Computed values

When an unsupported 8-cation-layer ZrO2 (100) slab cleaved from the antipolar Pbca phase (orientation given in the axes of a 10.1 × 5.3 × 5.1 Å cell, both faces clean) is calculated with r²SCAN+rVV10 (remark: not checked against measurements), the average bond length d_avg of surface O coordinated to 2 metal atoms is 1.99 Å, the mean Bader charge q_B of μ_2-O at the surface is -1.23 e, the average bond length d_avg of surface O coordinated to 4 metal atoms is 2.23 Å and the mean Bader charge q_B of μ_4-O at the surface is -1.37 e.
When a vacuum-separated HfO2 (001) slab containing 8 cation planes and constructed from the nonpolar orthorhombic structure (space group Pbcn) (orientation given in the axes of a 4.9 × 5.7 × 5.2 Å cell, both faces clean) is calculated with r²SCAN+rVV10 (remark: not checked against measurements), the average bond length d_avg of surface O coordinated to 2 metal atoms is 1.96 Å, the mean Bader charge q_B of μ_2-O at the surface is -1.26 e, the average bond length d_avg of surface O coordinated to 3 metal atoms is 2.14 Å and the mean Bader charge q_B of μ_3-O at the surface is -1.36 e.
When a free-standing (001) film of 6 cation layers cut from anatase (I41/amd) TiO2 (2×2 cell, with 3 H2O taken up on each face per 57 Å² cell) is calculated with r²SCAN+rVV10 (remark: not checked against measurements), the average bond length d_avg of surface O coordinated to 2 metal atoms is 1.84 Å, the mean Bader charge q_B of μ_2-O at the surface is -1.12 e, the average bond length d_avg of surface O coordinated to 3 metal atoms is 1.97 Å, the mean Bader charge q_B of μ_3-O at the surface is -1.20 e, the average bond length of surface OH bonded to 1 metal atom is 1.88 Å and the ⟨q_Bader⟩ of μ_1-OH at the surface is -0.58 e.
When a freestanding Hf0.5Zr0.5O2 membrane with (100) faces and 8 cation layers, derived from the polar oIII polymorph (Pca2_1) (pristine surfaces, after in-plane lattice relaxation, polar axis [001], Hf and Zr occupying alternate planes, areas and face polarity assigned from the unrelaxed cut) is calculated with r²SCAN+rVV10 (remark: not checked against measurements; the film left that phase as it relaxed, and what it became depends on the search), the average bond length of 2-fold coordinated O at the positive polar surface is 1.98 Å, the avg. Bader charge of O (CN = 2, +P surface) is -1.24 e, the average bond length of 4-fold coordinated O at the positive polar surface is 2.22 Å and the avg. Bader charge of O (CN = 4, +P surface) is -1.36 e.
We ran r²SCAN+rVV10 on an unsupported ultrathin film of rutile-phase GeO2 (P42/mnm) consisting of 10 cation planes parallel to (001) (clean surface) (remark: not checked against measurements) and found that its average bond length d_avg of surface O coordinated to 2 metal atoms is 1.88 Å and its mean Bader charge q_B of μ_2-O at the surface is -1.17 e.
We ran r²SCAN+rVV10 on a free-standing (001) film of 6 cation layers cut from θ (C2/m) Al2O3 (indexed on a 11.8 × 2.9 × 5.6 Å cell, at +2% biaxial strain, bare) (remark: not checked against measurements) and found that its average bond length d_avg of surface O coordinated to 2 metal atoms is 1.67 Å, its mean Bader charge q_B of μ_2-O at the surface is -1.61 e, its average bond length d_avg of surface O coordinated to 3 metal atoms is 1.85 Å and its mean Bader charge q_B of μ_3-O at the surface is -1.67 e.
We ran r²SCAN+rVV10 on a freestanding (100)-oriented film of SnO2 in the α-PbO2 structure (Pbcn, 10 cation layers thick) (orientation given in the axes of a 4.7 × 5.7 × 5.2 Å cell, both faces clean) (remark: not checked against measurements) and found that its average bond length d_avg of surface O coordinated to 2 metal atoms is 1.98 Å, its mean Bader charge q_B of μ_2-O at the surface is -1.15 e, its average bond length d_avg of surface O coordinated to 3 metal atoms is 2.04 Å and its mean Bader charge q_B of μ_3-O at the surface is -1.30 e.